amorphous SiO2 with 4.1 OH per nm², reaction O-H* + O-Co(C5H5)* → (O)2Co* + CpH (later ligand exchange; following O-H* + CoCp2 → O-Co(C5H5)* + CpH; the grafted Co is bonded to one O and one OH of the surface), 1.45 nm² cell
functional: transition-state theory on ωB97M-V//r²SCAN+rVV10
remark: r2SCAN+rVV10 missed its lab check on barriers; a spin crossing wasn't calculated; one patch of a glass that a learned potential made; the products lie above the transition state
log10 of the rate constant of crossing the barrier in s⁻¹ (100 °C): 2.0
log10 of the rate constant of crossing the barrier in s⁻¹ (200 °C): 4.3
log10 of the rate constant of crossing the barrier in s⁻¹ (300 °C): 5.8
log10 of the rate constant of crossing the barrier in s⁻¹ (400 °C): 6.9

Si(001)-(2×1)-H surface, reaction Si2H6(g) + H* → Si2H5* + H2(g) (exchange with a surface group; the molecule's Si atom gives one of its own H atoms to the leaving group, and takes the surface's) at a surface Si atom, 2.36 nm² surface cell
functional: transition-state theory on rev-vdW-DF2//r²SCAN+rVV10
remark: not checked against measurements
log10 of the rate constant of crossing the barrier in s⁻¹ (from the adsorbed state, 800 °C): 4.5

otherwise H-passivated Si(001)-2×1 surface with rebonded SB steps, reaction SiH2Cl2(g) → SiH2Cl* + Cl* (dissociative adsorption; SiH2Cl goes to the Ge atom and Cl to the Si atom) at two neighbouring rebonded atoms at a step's foot (bare Si and bare Ge), 4.73 nm² surface cell
functional: transition-state theory on r²SCAN+rVV10
remark: this method missed its lab check on barriers; a barrierless path may exist
log10 of the rate constant of crossing the barrier in s⁻¹ (from the adsorbed state, 800 °C): 11.7
log10 of the rate constant of crossing the barrier in s⁻¹ (from the adsorbed state, 1000 °C): 11.7